DFT results

cubic C in Fd-3m, vanadium on a lattice site, q = +1, with off-site relaxation of the vanadium atom / r2SCAN meta-GGA / vanadium–carbon separation (3 closest C atoms neighbouring V or its initial position) 1.76 Å / V–C bond-stretching force constant k (3 closest C among the neighbours of V and of its original site) 32.4 eV/Å² / 4th shortest V···C contact distance among C atoms adjacent to V or to its initial position 2.07 Å / V–C stretching force constant for the 4th nearest C among the neighbors of V and of its initial site 8.9 eV/Å²